| crystal | symmetry | case | theory | remark | result |
|---|---|---|---|---|---|
| the gas-phase oxidative addition Pt(CH3)2(CO)2 + Cl2 → Pt(CH3)2Cl2(CO)2 | - | - | ωB97X-D3(BJ) | - | r(Cl···Cl) in the product, broken bond 4.65 angstrom; product Mayer bond order (MBO) for the broken Cl–Cl bond 0.12; product Pt-Cl bond length (bond formed by the reaction) 2.32 angstrom; MBO of the newly formed Pt–Cl bond in the product 0.80; charge on the platinum centre in the product by Hirshfeld partitioning 0.47 e |
| [Mn(H3SiO4)(H2O)5]²⁺(aq) | - | octahedral, quintet, ligand bound by 1 O, protonated at O ×3; ligand, in any protonation state: silicate | B3LYP-D4/C-PCM with no outer waters | - | highest harmonic frequency 3817 1/cm |
| In-Ga-Zn oxide (amorphous, 1:2:1 metal atomic ratio) | - | Ga atom (bonded to 6 O; 3.44 Å from the defect) at an O vacancy holding two H (charge 0; as two H on metals; the missing O was bonded to 2 Ga and 1 Zn; nearest metals Zn at 1.7 Å, Ga at 1.9 Å, Ga at 2.1 Å, Ga at 3.1 Å and Zn at 3.3 Å) | DFT-r2SCAN | such values missed their lab check; a learned potential made the glass | gallium-71 quadrupolar coupling C_Q -10.1 MHz; EFG asymmetry parameter η 0.29 |
| carbon (C) | Fd-3m, cubic | substitutional Ge on the C site at the interstitial-type Frank partial dislocation, Burgers vector 1/3⟨111⟩, line along ⟨110⟩, fault plane (111), core structure: 5/7 ring, with every atom fourfold, one defect per 10.1 Å of line | DFT-r2SCAN | not checked against measurements | Fermi level above the bulk VBM at which the defect at the core changes between charge states 0 and -1 3.12 eV |
| indium zinc oxide (amorphous, 1 In per 2 Zn) | - | O atom (bonded to 1 In and 3 Zn; to 1 In and 2 Zn without the defect; 2.28 Å from the defect) at interstitial H (charge -1; as H on metal; nearest metals Zn at 1.6 Å, In at 1.9 Å, Zn at 2.1 Å, Zn at 2.6 Å and Zn at 3.2 Å) | DFT-r2SCAN | not checked against measurements; a learned potential made the glass; usually not the lowest form at this charge; without the cell's charged background, about 0.2 eV higher per unit of positive charge; with the core hole its sign may differ | O 1s binding energy shift in the initial-state approximation, relative to the O mean in the pristine film -0.30 eV; ΔEB(O 1s, initial state) with respect to the same site in the defect-free cell 0.01 eV |
| heterobilayer of HfSSe over SnS2, stacked AbC BaC, with atomic planes S, Hf, Se from the bottom up in the upper layer | - | site letters run upward, cations lowercase and anions uppercase, layers constrained to equal in-plane lattice constants | r2SCAN+rVV10 | not checked against measurements | energy measured from that of the AbC AcB stacking sequence -11.11 meV per unit cell; interlayer separation measured between the facing planes of atoms 3.048 angstrom; out-of-plane potential difference (top minus bottom, in vacuum) -35.8 mV; interlayer shear mode frequency in the rigid-layer approximation 16.6 1/cm; rigid-layer compressional mode frequency 31.2 1/cm; sheet density of electrons donated by the lower layer to the upper layer -0.78 ×10¹² cm⁻² |
| cubic yttrium oxide | - | silicon dopant on an yttrium site, charge +2, C1 but nearly C2 symmetry, atom: the defect's Si, with 4 O as neighbours | DFT-r2SCAN | - | Einstein wavenumber ν̃_E in the stiffest direction with the remaining atoms held fixed 591 1/cm; ν̃_E (intermediate-stiffness axis, all other atoms fixed) 574 1/cm; lowest vibrational wavenumber from the single-atom partial Hessian (all other atoms frozen) 555 1/cm |
| (2×1)-reconstructed Si(100) surface with each dimer atom capped by a single Cl | - | etch step (*Si)2(*SiCl)SiCl → the surface without it + SiCl2(g) (SiCl2 leaving, with its neighbour's Cl; doped with P; P in place of a subsurface Si, two bonds from the site), computational cell spanning 1.18 nm² in the surface plane | HSE06-D3(BJ)//r2SCAN+rVV10 | for the first to leave a perfect terrace; for very heavy doping, and the dopant's effect is uncertain by about 0.1 eV; its k-points omit Γ, so the gap may be too wide | theoretical thin-slab band gap including surface states after the reaction step and removal of any gaseous product 0.79 eV; E_HOMO − E_vac of the slab (after the step, any gaseous product desorbed) -5.78 eV; lowest unoccupied energy level of the slab relative to vacuum after the reaction step and removal of any gaseous product -5.00 eV |
| gas-phase formation of SiHClI2 and SiHCl3 from SiH2I2 and SiCl4 via ligand exchange | - | - | ωB97X-D3(BJ) | - | activation entropy ΔS‡ at 298 K and 1 bar for the singlet pathway from isolated reactants -173.1 J/(mol K); ΔZPVE from the separated reactants to the singlet TS 4.2 kJ mol⁻¹ |
| the gas-phase dissociative electron attachment e⁻ + V(NtBu)I3 → V(NtBu)I2⁻ + I | - | - | ωB97M-V//ωB97X-D3(BJ) | not checked against measurements; far from the other functionals; the double hybrid and the other functionals disagree | 0 K thermochemical threshold energy -0.92 eV |
| reaction Zr(CH3)2(Cp)* → Zr(CH3)2* + (Cp)* on Al-terminated D023-ZrAl3(110) | - | - | optB88-vdW//rev-vdW-DF2 | this method puts whole depositions too far uphill | reaction energy at infinite separation of the adsorbed species 0.66 eV |
| pristine TiN(100) after an uptake of 8.4 O atoms nm⁻² | - | recoil ejection of TiO4 from the surface, outward normal recoil on the TiO4 moiety as a whole, bridging ligands shared with neighbours included, surface coordination 1 Ti-N/4 O-Ti, Ti 0.25 Å down from the highest atom, 0.71 nm² surface cell, 0 K | r2SCAN+rVV10 on r2SCAN geometries | not checked against measurements | unrelaxed binding energy of TiO4 (cost of removal as a neutral unit, all atoms fixed) 22.55 eV |
| Si3N4(0001) (β phase, OH: 6.0 nm⁻², NH: 6.0 nm⁻²) | - | surface O atom (bonded to H and Si, and to Al of the adsorbate; donating an H bond to N; 0.1 Å below the adsorbate-free surface's top heavy atom) beside intact adsorbed AlMe3, at a coverage of 0.67/nm² | r2SCAN ΔSCF on r2SCAN+rVV10 geometries | its lab check passed, but had no case like this; the surface is metastable, as it has a lower form | O 1s binding energy (referenced to the vacuum level of the adsorbate-free surface, calibrated to one measured line) 538.46 eV |
| cubic aluminum arsenide | - | silicon–vacancy defect pair (Si_{Al}–Va_{Al}), charge -2, atom: Si with 4 As at 2.33 to 2.42 Å, part of the defect | DFT-r2SCAN | leaves out electrons in basins with no nucleus | QTAIM atomic charge of Si in the ground state 1.16 e |
| diffusion of the pair of substitutional Nb and a vacancy on Al sites along the Σ5 (310)[001] symmetric tilt grain boundary in CsCl-type IrAl | - | - | DFT-PBEsol | not checked against measurements | Em along [001] 2.80 eV; Em along [1-30] 5.22 eV; migration barrier along the easiest direction, referenced to bulk -1.01 eV; migration barrier in the easiest direction minus the bulk's, plus the segregation energy -2.48 eV |
| wurtzite GaN | P63mc | Be on Ga's site next to Mg on Ga's site, net spin 0 μB at charge 0 and 1 μB at charge -1 | DFT-r2SCAN | one charge is never the lowest (negative U); the spin is unsure; one charge would lose its carrier to a band; this method missed its lab check | (0/-) defect level above the top of the valence band -0.54 eV; (0/-) defect level below the bottom of the conduction band 2.91 eV |
| α-alumina | - | lanthanum–zirconium defect pair (La_{Al}–Zr_{Al}), charge -1, spin 1, about C1 symmetry, nucleus: Al with 6 O at 1.73 to 2.03 Å, 3.32 Å from the atom with the most spin | r2SCAN on HSE06 geometries | - | aluminum-27 nuclear quadrupole coupling eQV_zz/h -10.8 MHz; net spin within the atom's Voronoi cell 0.005 electrons |
| amorphous SiO2 with 4.1 OH per nm² | - | band of the O-H stretch of hydrogen-bonded OH bonded to Si (the 2nd highest in wavenumber of 3 such; one mode per cell) at the reacting site after the step O-H* + SiMe3(NEt2) → O-SiMe2(NEt2)* + CH4, 1.5 nm² cell | DFT-PBEsol | not checked against measurements; one small patch, and a learned potential made the glass; the product may have lower forms | infrared intensity I⊥ (per cell, field perpendicular to the surface plane) 0.1 km/mol |
| ordered Mg0.25Zn0.75Se | P-43m, cubic | interstitial ruthenium atom, ordered alloy | DFT-HSE06 | - | closest ruthenium–selenium distance, charge state +2 2.67 angstrom; closest ruthenium–zinc distance, charge state +1 2.65 angstrom; closest ruthenium–zinc distance, charge state 0 2.57 angstrom |
| aniline adsorbed on bare monoclinic ZrO2(001) | - | molecularly adsorbed at 0.93 per nm² | RPBE-D3//r2SCAN+rVV10 | the surface is metastable, as it has a lower form | binding energy to the surface (negative if bound) -1.26 eV |
| an O vacancy with added F near the interface of Al2O3 on GaN(0001) | - | 4.8 Å into the amorphous Al2O3 from interface 1, the Ga face, (0001), of GaN against Al2O3 | DFT-r2SCAN | one site in one model; a lower state of another sort isn't counted; a lower structure may be missing; not checked against measurements | E_bind(F) referenced to F interstitial 5.2 Å deep in a-Al2O3, EF = EV of GaN, positive for binding 2.68 eV; fluorine binding energy relative to the interstitial 5.2 Å inside amorphous Al2O3, with the Fermi level at the middle of the GaN band gap (positive if bound) 2.68 eV |
| reaction Ti(CH3)(Cp)* → Ti(Cp)* + CH3* on Si/Ti-terminated Ti5Si3(0001) | - | - | harmonic transition-state theory on rev-vdW-DF2 | this method missed its lab check on barriers; the program warned about an electronic state | log10(kf/s⁻¹) at 200 °C 6.2; log10(kf/s⁻¹) at 300 °C 7.5; log10(kf/s⁻¹) at 400 °C 8.4; 300 °C reverse rate constant per site at unit coverages, log10(k/s⁻¹) 0.6 |
| oxidative addition reaction NiCl2 + HI → NiHCl2I in the gas phase | - | - | ωB97X-D3(BJ) | spin-contaminated; a species has a lower, rearranged form | charge on the nickel centre in the product by Hirshfeld partitioning 0.19 e |
| indium gallium oxide (amorphous, 1 In per 5 Ga) | - | H on metal at interstitial H (charge -1) | LAK on r2SCAN geometries | such values missed their lab check, which had only other elements; a learned potential made the glass; some sites include a lasting rearrangement of the glass; most sites probably have a lower form | unsigned quadrupolar coupling C_Q of the ²H nucleus, average of 32 sites 0.073 MHz; smallest ²H NMR quadrupolar coupling magnitude C_Q in a set of 32 sites 0.039 MHz; ²H C_Q magnitude (max. of 32 sites) 0.097 MHz; ²H C_Q magnitude std. dev. (1σ, 32 sites) 0.016 MHz; mean ²H abs(C_Q), 14 sites bonded to 1 Ga 0.081 MHz; mean ²H abs(C_Q), 6 sites bonded to 2 Ga 0.064 MHz |